| Formula | Symmetry | Case | Method | Result |
|---|---|---|---|---|
| Ta₂RuC | P6₃/mmc, no. 194 | at 15 GPa | DFT-PBEsol | DOS within ~0.2 eV of E_F 0.519 states/eV per atom |
| MoIr₃ | P6₃/mmc, no. 194 | -1.5% biaxial strain in the (0001) plane | MACE-MPA-0 (machine-learned potential) | E_strain 17.63 meV per atom; mean in-plane stress σ_∥ (positive = tensile) -13.52 GPa |